DFT results

harmonic transition-state theory on optB88-vdW//rev-vdW-DF2 gives the reaction CH3C(CH2)C(C)CH2* + O* → CH2C(C)C(CH2)CH2* + OH* on Ru(10-15) (remark: the same calculation in rev-vdW-DF2 missed its lab check on barriers; the barrier may be too low, as DFT didn't follow the whole path) a log10 k_fwd (s⁻¹ per site, unit coverages) at 200 °C of -4.0, a log10 k_fwd (s⁻¹ per site, unit coverages) at 300 °C of -1.1, a log10 k_fwd (s⁻¹ per site, unit coverages) at 400 °C of 1.0 and a log10 of the reverse rate constant in s⁻¹ at 300 °C, per site at unit coverages of 2.3.
transition-state theory on HSE06-D3(BJ)//r2SCAN+rVV10 predicts that the reaction [C4H9S]* + Hf(MeCp)2Me2 → Me* + [C4H9S]Hf(MeCp)2Me (Hf(MeCp)2Me2 = dimethylbis(methylcyclopentadienyl)hafnium) at a full inhibitor layer of butanethiol (bound by BuSH + OH* → C4H9S* + H2O; 3.3 per nm²), less one molecule per cell, on amorphous HfO2 film surface with an areal OH density of 6.7/nm² (10 Pa gas pressure, 1.19 nm² cell) (remark: not checked against measurements; one patch of a glass that a learned potential made; with estimated vibrations) has a log10(r_net / s⁻¹) per site at 150 °C, competing reactions neglected of -16.1, a log10(r_net / s⁻¹) per site at 250 °C, competing reactions neglected of -12.2 and a log10(r_net / s⁻¹) per site at 350 °C, competing reactions neglected of -9.6.
PBE0-D3(BJ)//ωB97X-D3(BJ) gives the product complex of the gas-phase silylation MoCp(CO)2(NO) + SiH4 → Mo(SiH3)(CO)2(NO) + CpH (singlet spin state) (remark: not checked against measurements) a 298 K enthalpy referenced to the isolated reactants of 100.0 kJ/mol.
r²SCAN predicts that GaAs (F-43m) at a substitutional Se doping level of 3.4×10²⁰ cm⁻³ (As-site dopant fraction x = 1.56%) (periodic charge-neutral doping, pristine r2SCAN lattice constants, SOC not included) (remark: the same calculation in HSE06 missed its lab check; the sampled k-points may miss some valleys) has a Fermi level relative to the valence band maximum of 1.544 eV, an absorption-edge blueshift of 0.661 eV, an optical m* for n-type carriers of 0.181 m0 and an unscreened Drude plasma energy of 1.61 eV.
rev-vdW-DF2 gives CsCl-type RuSi(110) slab with Ru/Si termination and a PF3 adsorbate layer (0.97 nm² surface supercell) (remark: not checked against measurements) a mean adsorption energy per adsorbate at 1.0 per nm² (negative values mean binding) of -1.55 eV, a mean adsorption energy per adsorbate at 2.1 per nm² (negative values mean binding) of -1.55 eV, a mean adsorption energy per adsorbate at 3.1 per nm² (negative values mean binding) of -1.54 eV, a mean adsorption energy per adsorbate at 4.1 per nm² (negative values mean binding) of -1.50 eV, a mean adsorption energy per adsorbate at 5.1 per nm² (negative values mean binding) of -1.24 eV and a mean adsorption energy per adsorbate at 6.2 per nm² (negative values mean binding) of -0.90 eV.
harmonic transition-state theory on optB88-vdW//rev-vdW-DF2 predicts that Me-amd* + N2H4* → HMe-amd* + NH2NH* on the Ni(111) surface (HMe-amd: N,N'-dimethylacetamidine, Me-amd: N,N'-dimethylacetamidinate) (remark: the same calculation in rev-vdW-DF2 missed its lab check on barriers) has a log10 k_fwd (s⁻¹ per site, unit coverages) at 200 °C of 6.0, a log10 k_fwd (s⁻¹ per site, unit coverages) at 300 °C of 6.9, a log10 k_fwd (s⁻¹ per site, unit coverages) at 400 °C of 7.5 and a log10 of the reverse rate constant in s⁻¹ at 300 °C, per site at unit coverages of 7.0.
ωB97M-V without VV10//ωB97X-D3(BJ) gives gaseous LaCl3 (name: lanthanum trichloride) (remark: not checked against measurements) a mean electronic polarisability at zero frequency of 12.9 Å^3.
ωB97M-V//ωB97X-D3(BJ) predicts that the gas-phase dissociative electron attachment e⁻ + HfCl4(NMe3) → HfCl4⁻ + NMe3 (remark: not checked against measurements) has a thermochemical threshold at 0 K of -0.07 eV.
r2SCAN-D4//ωB97X-D3(BJ) gives gas-phase negative ion formation via e⁻ + TeH(SiH3) → Te(SiH3)⁻ + H (remark: not checked against measurements) a thermochemical threshold at 0 K of 0.31 eV.
r²SCAN gives an O atom (bonded to 1 Ga and 3 Zn; 3.80 Å from the defect) at an O vacancy (charge 0; the missing O was bonded to 1 In, 1 Ga and 1 Zn; nearest metals Zn at 2.2 Å, In at 2.2 Å, Ga at 2.6 Å, Zn at 3.2 Å and Zn at 3.3 Å) in low-density a-InGaZnO4 model with ρ = 5.53 g·cm⁻³ (remark: not checked against measurements; a learned potential made the glass; it may ionize in a larger cell; with the core hole its sign may differ) an O 1s binding energy shift in the initial-state approximation, relative to the O mean in the pristine film of 0.68 eV and an initial-state chemical shift of the O 1s XPS binding energy from the same atom's defect-free value of 0.17 eV.
ωB97M-V/C-PCM//B3LYP-D4 predicts that hydrolysis of the Ge–Si bond in the SiGe cluster model GeH(OH)2-SiH3 by H2O in aqueous solution (direct pathway with no adduct intermediate, in pure water, 3 extra water molecules treated explicitly) (remark: this method missed its lab check) has a ΔG of the reactant complex vs. separated reactants (25 °C) of 9.6 kJ/mol, a ΔG_TS1 vs. isolated reactants (Ge-O forms, Ge-Si breaks, H transfer, 25 °C) of 172.5 kJ/mol, a free energy at 25 °C of the bond-cleaved intermediate with a new group on the centre, relative to the isolated reactants of 170.1 kJ/mol and a Gibbs free energy change from the separated reactants to the product complex at 25 °C of -10.2 kJ/mol.
r2SCAN+rVV10 gives the reaction Ru(tmm)(CO)3 → Ru(tmm)(CO)2* + CO (Ru(tmm)(CO)3 = tricarbonyl(trimethylenemethane)ruthenium) on amorphous SiO2 bearing 4.1 fluorine atoms per square nanometer (1.45 nm² surface unit cell) (remark: one patch of a glass that a learned potential made; the slab has a lower form) an interatomic distance across the newly formed Ru–O bond in the relaxed product of 2.35 Å.
r2SCAN+rVV10 predicts that a shorted capacitor of polar (Pca21) Hf0.5Zr0.5O2 (001) between Mo(110) electrodes (8 cation planes thick, ordered alloy, bcc Mo strained to fit the film, abrupt single-domain model, polarization counted from cubic fluorite, with Al in place of all the outermost cations and 1/2 O removed for each outermost cation at its top interface, polarized away from the top interface, planes counted from the interface that the polarization points away from) (remark: not checked against measurements) has a mean cation Bader charge q_Bader in cation plane 7 of 2.66 e and a mean cation Bader charge q_Bader in cation plane 8 of 2.29 e.
ωB97M-V//PBE0-D3(BJ) gives the gas-phase reaction Zn(acac)2 → Zn(acac) + acac (acac: acetylacetonato) (remark: not checked against measurements) a bond dissociation energy at 298 K (as an enthalpy) of 414.9 kJ/mol, a ΔG (298 K, 1 bar) of 350 kJ/mol, a ΔG (500 K, 1 bar) of 304 kJ/mol and a ΔG (700 K, 1 bar) of 258 kJ/mol.
r2SCAN+rVV10 predicts that the etch step (*N)2(*NH)Si(OH) + H2O(g) → (*N)2Si(OH)2···*NH2 (H2O adding across the Si-N back bond (to *NH), with a neighbouring group of the surface as the proton's relay) on β-Si3N4(0001) surface with 6.0 NH2 groups and 6.0 NH groups per nm² (1.50 nm² supercell) has a highest occupied level of the slab relative to the vacuum level before reaction of -4.49 eV, a position of the slab's lowest empty level prior to reaction, with the vacuum level set to zero of -0.58 eV and a Δμz per cell (TS − initial surface, z pointing out of the surface) of 0.20 e Å.
ωB97M-V//PBE0-D3(BJ) gives the gas-phase reaction In(OtBu)3 + H2S → In(OtBu)2(SH) + tBuOH (remark: not checked against measurements; the reactants first form a complex; the barrier from the reactants' complex may be much higher) a ΔH‡ (298 K), one step, relative to separated reactants of -43.4 kJ/mol, a ΔG‡ (298 K, 1 bar), one step, relative to separated reactants of 2 kJ/mol, a ΔG‡ (500 K, 1 bar), one step, relative to separated reactants of 34 kJ/mol and a ΔG‡ (700 K, 1 bar), one step, relative to separated reactants of 66 kJ/mol.
rev-vdW-DF2 gives F in place of one Si atom 3.3 Å below the Ni/Si-terminated NiSi(010) surface (axes b < a < c) (remark: this method missed its lab check on pure metals; run without spin, though it may be magnetic) an E_sub (F from HF(g) − ½H2(g), Si to Si(s)) of 2.69 eV and a segregation energy relative to the equivalent site 5.0 Å below the surface (negative if this site is favored) of -0.03 eV.
scalar-relativistic LDA predicts that a neutral B atom interacting with a neutral Hg atom in vacuum (zero of energy at infinitely separated atoms, lowest electronic state obtained) (remark: not checked against measurements) has an interaction energy at a separation of 1.8 Å of -0.163 eV, an interaction energy at a separation of 2 Å of -0.839 eV and an interaction energy at a separation of 2.2 Å of -0.952 eV.
transition-state theory on r2SCAN+rVV10 predicts that the reaction Si-H + H2 → Si-H + H2 of one molecule with one Si-H bond in amorphous hydrogenated silicon carbide (a-SiC:H) containing 42 at.% hydrogen (Si40C44H60 model) (for one representative 1.48 Å bond, attacked Si with Si–H 1.48 Å and Si–C 1.85, 1.87 and 1.89 Å, leaving H bonded to 1 Si) (remark: not checked against measurements; the glass is a bond-switching model; other bonds change too; no tunnelling or back reaction) has a base-10 logarithm of the ZPE-inclusive rate prefactor in s⁻¹ at 25 °C of 10.5, an intrinsic rate constant at 400 °C with the molecule in place at the bond (log10 of the value in s⁻¹) of -10.6, a log10 of the rate in s⁻¹, normalized per bond, at the equilibrium gas loading for 1 bar and 400 °C of -14.0, a base-10 logarithm of the ZPE-inclusive rate prefactor in s⁻¹ at 400 °C of 10.4, an intrinsic rate constant at 900 °C with the molecule in place at the bond (log10 of the value in s⁻¹) of -1.8 and a log10 of the rate in s⁻¹, normalized per bond, at the equilibrium gas loading for 1 bar and 900 °C of -5.2.
PBE0-D3(BJ)//ωB97X-D3(BJ) gives the reaction BOCl(g) → BCl(g) + O(g) (remark: not checked against measurements) a BDE at 0 K of 8.24 eV.
HSE06 gives a vacancy of Al next to a vacancy of O in θ-Al2O3 (C2/m) (in its lowest form at each charge) (remark: the supercell may bias an open shell's anisotropy; not checked against measurements) a change in defect formation energy at -1.5% volumetric strain under hydrostatic deformation, charge state 0 of -72 meV, a change in defect formation energy at +1.5% volumetric strain under hydrostatic deformation, charge state 0 of 54 meV, a ΔE_form (-2% biaxial strain, (001) plane, q = 0) of -336 meV, a ΔE_form (+2% biaxial strain, (001) plane, q = 0) of 279 meV, a ΔEf (q = 0) at -1% strain under uniaxial stress along [100] of -40 meV and a ΔEf (q = 0) at +1% strain under uniaxial stress along [100] of 42 meV.
DD-PBE0 on r2SCAN geometries predicts that an extra In atom in hydrogenated amorphous silicon nitride (SiN:H) with 20% H (charge +2, Fermi level at mid-gap, mean over cells' lowest sites) (remark: not checked against measurements; the glass is a bond-switching model; the guest binds to a flaw of the glass in some cells) has a solution energy relative to an isolated In atom of 0.80 eV.
PBEsol on HSE06 geometries predicts that an N vacancy (charge -1; 4.6 Å into the amorphous Si3N4 from the interface; nearest its centre are Si at 1.3 Å, Si at 1.6 Å and Si at 1.6 Å) in a stack of SiO2/Si3N4 interface (remark: atoms' shifts narrowly missed their lab check; one small model of the interface) has a defect-induced initial-state Si 2p core-level shift for one atom 3.2 Å from the defect center of -0.65 eV, a defect-induced initial-state N 1s core-level shift for one atom 3.3 Å from the defect center of -1.16 eV, a defect-induced Si 2p core-level binding energy shift (initial-state approximation, single atom at 3.4 Å from the defect centre, lower-valued of 2 groups there) of -0.89 eV and a defect-induced Si 2p BE shift without final-state effects (one atom 3.4 Å from the defect center, higher signed value of the 2 site types there) of -0.62 eV.
ωB97M-V//PBE0-D3(BJ) predicts that the gas-phase reaction SiI3OCH3 → SiHI3 + HCHO (remark: not checked against measurements) has a heat of reaction, ΔH, at 298 K of 194.3 kJ/mol.
HSE06 ΔSCF on r2SCAN+rVV10 geometries predicts that an O atom (bonded to H and C, and to Al of the surface) of intact adsorbed acetylacetone (enol) on bare (10-10) face of AlN (1.08 nm⁻² coverage) (remark: not checked against measurements; at best metastable, as a reacted form is lower) has a core-level O 1s binding-energy shift (relative to O bonded to H and C in gaseous Hacac) of 0.21 eV.
transition-state theory on ωB97M-V//r2SCAN+rVV10 predicts that the reaction O-H* + HfCl4 → O-HfCl3* + HCl at a full inhibitor layer of butanethiol (bound by BuSH + OH* → C4H9S* + H2O; 3.0 per nm²), less one molecule per cell, on hydroxylated m-ZrO2(-111) with 4.5 × 10¹⁴ bridging OH/cm² (10 Pa gas pressure, 1.33 nm² cell) (remark: not checked against measurements; from a constrained structure, not a true saddle; the products lie above the transition state; with estimated vibrations) has a log10(r_net / s⁻¹) per site at 150 °C, competing reactions neglected of -0.5, a log10(r_net / s⁻¹) per site at 250 °C, competing reactions neglected of 2.6 and a log10(r_net / s⁻¹) per site at 350 °C, competing reactions neglected of 4.0.
r²SCAN predicts that TiSi2 (Fddd, orthorhombic) (C54 structure, axes b < a < c, in compression along [010], other stresses relaxed) (remark: not checked against measurements; in r2SCAN an instability sets in before the peak) has an ideal compressive strength σc (first local maximum in true stress) of 56.6 GPa, a nominal compressive strain at the stress maximum of 15.3 % and a normalised ideal strength σid/E of 0.176.
PBEsol gives rutile TiO2 with 2 Al for Ti and 1 O vacancy in 8 formula units (lowest arrangement found, (110) film at -1% biaxial strain, space group Cm, the ideal rutile cell's axes a ≤ b) (remark: the same calculation in PBEsol on the r2SCAN+rVV10 structure missed its lab check) a high-frequency dielectric constant along a of 5.43, a clamped-ion permittivity along the b axis of 5.43 and a c-axis electronic dielectric constant of 6.37.
binary-encounter-Bethe (BEB) theory on Hartree-Fock orbitals with an ωB97M-V threshold gives gaseous Ru(allyl)I (name: (allyl)iodoruthenium) (remark: not checked against measurements; Hartree-Fock's electronic state may differ from DFT's) a total electron-impact ionization cross section at the peak of 17.6 Å² and a peak position of the electron-impact ionization cross section of 66 eV.
transition-state theory on ωB97M(2)//PBE0-D3(BJ) predicts that the gas-phase reaction BEt3 + H2O → BEt2(OH) + C2H6 (remark: not checked against measurements; the barrier from the reactants' complex may be much higher) has a log10(k_obs/s⁻¹) under pseudo-first-order conditions, 100 Pa co-reactant, 200 °C of -7.9, a log10(k_obs/s⁻¹) under pseudo-first-order conditions, 100 Pa co-reactant, 300 °C of -6.1 and a log10(k_obs/s⁻¹) under pseudo-first-order conditions, 100 Pa co-reactant, 400 °C of -4.9.
r2SCAN+rVV10 gives the reaction TaCl5 → TaCl4* + Cl* at a full inhibitor layer of (dimethylamino)trimethylsilane (bound by SiMe3(NMe2) → SiC5H14N* + ½ H2; 2.0 per nm²), less one molecule per cell, on bare Mo(110) surface (1.54 nm² surface unit cell) a transition-state Ta–Cl distance (reacting atoms) of 2.74 Å and a transition-state Cl–Mo distance (reacting atoms) of 2.56 Å.
B2GP-PLYP-D3(BJ)//ωB97X-D3(BJ) gives the Cl⁻ + AsFCl⁺ ion-pair channel of gas-phase AsFCl2 under electron impact (remark: not checked against measurements) a thermochemical threshold at 0 K of 8.54 eV.